Computed values

MnAgZnIn (P4mm, tetragonal) by r2SCAN meta-GGA (remark: without LO-TO splitting) -> maximum zone-center phonon frequency (no LO-TO splitting) 193 cm-1